[RPBE//r²SCAN+rVV10] α-cristobalite SiO2(101) with single silanols (one OH per surface Si) at 4.9 per nm², reaction O-H* + GaMe3 → O-GaMe2* + CH4 (first ligand exchange), 1.63 nm² surface cell (remark: r2SCAN+rVV10 missed its lab check on barriers): activation energy with respect to the adsorbed reactant = 0.72 eV, transition state energy with respect to the isolated reactants = 0.80 eV, reverse activation barrier measured from the adsorbed final state = 1.64 eV, overall barrier height, largest energy difference between any state and a later, higher one, counting desorption = 0.80 eV
[r²SCAN+rVV10 with HSE06 band edges + a hydrogenic model with r²SCAN's band mass] zinc-blende InP (F-43m), Te on P's site, in the growth that favours it most, with chemical potentials relative to the elements of -0.88 eV for Te and -0.71 eV for P (remark: not checked against measurements): formation energy (charge 0, Fermi level at VBM) = 0.82 eV
[PBEsol ΔSCF on r²SCAN+rVV10 geometries] clean Al(111), surface Al atom (bonded to 6 Al, and to Cl and Zr of the adsorbate; 0.3 Å above the adsorbate-free surface's top heavy atom; one of 2 alike) beside intact adsorbed ZrCl4, adsorption density 0.91 nm⁻² (remark: its lab check passed, but had no case like this): Al 2p3/2 XPS peak position on a Fermi-referenced binding-energy scale calibrated with one measured line = 73.13 eV, Al 2p3/2 BE shift from the substrate signal = 0.48 eV
[rev-vdW-DF2] Si(111), with one H on each top Si atom, ordered monolayer of the alkene C20H40 (Si-H* + R-CH=CH2 → Si-CH2CH2R*, R = octadecyl), 3.13 molecules per nm², 2 per cell (remark: this kind of calculation missed its lab check; such tilts were far too large): average chain tilt angle with respect to the surface normal = 58 degrees